Computed values

At the DFT-PBEsol level, Ni$_{13}$CoIr$_2$ (P4/mmm) (remark: without LO-TO splitting) shows a highest zone-center phonon of 305 cm⁻¹.
According to rev-vdW-DF2, Sb$_2$TeSe$_2$ (C2/m) has a formation energy of -0.23 eV per atom.
At the DD-r²SCANH level, NiGeO$_3$ (R32) shows a largest spin moment on one atom of 1.734 μB.
According to DFT-PBEsol, Ga3Al2P2Sb3 (I-4m2) (on the lattice of Ga3Al2As2Sb3) has an elastic constant C44 of 41.44 GPa, a Poisson's ratio (Hill average) of 0.224, a longitudinal speed of sound in a polycrystal of 4.688 km/s, a transverse speed of sound in a polycrystal of 2.796 km/s and an elastic Debye temperature of 309.6 K.
According to DFT (LDA), KAuS$_2$O$_8$ (P$\bar{1}$) (remark: doubtful) has a hole mass (harmonic mean over directions) of 3.140 m_e.
At the DFT-PBEsol level, BaPtCdGa$_2$ (I$\bar{4}$m2) (uniaxial [110] strain of -0.75%) shows a density of states within about 0.2 eV of the Fermi level of 0.670 states/eV per atom, an energy relative to the unstrained cell of 0.141 meV/atom and a uniaxial stress, positive in tension of -0.275 GPa.
According to SevenNet-l3i5 (machine-learned potential), PtMg$_7$ (Fm$\bar{3}$m) has a volume of 20.0 Å³ per atom.
According to PET-OMat-S (machine-learned potential), Pb$_2$Mg$_3$SnS$_6$ (P3m1) has a volume of 21.9 Å³ per atom.
According to DFT-PBEsol, ZnMoN$_2$ (P6$_3$/mmc) has a volume of 9.6 Å³ per atom.
According to DFT-HSE06, NiRu (Pm$\bar{3}$m) has a density of states within about 0.2 eV of the Fermi level of 0.661 states/eV per atom and a mean Fermi velocity of 7.657 10⁵ m/s.
At the DFT (LDA) level, perovskite-type Mn$_4$C (uniaxial [001] strain of +2.4%) (remark: doubtful: the run may have ended in a false, metastable or unconverged electronic or spin state) shows a magnetic moment of 0.04 μB per atom.
According to SevenNet-l3i5 (machine-learned potential), AlGaN$_2$ (P$\bar{3}$m1) has an elastic constant C44 of 98.69 GPa, a Poisson's ratio (Hill average) of 0.284, a longitudinal speed of sound in a polycrystal of 8.436 km/s, a transverse speed of sound in a polycrystal of 4.630 km/s and an elastic Debye temperature of 736.9 K.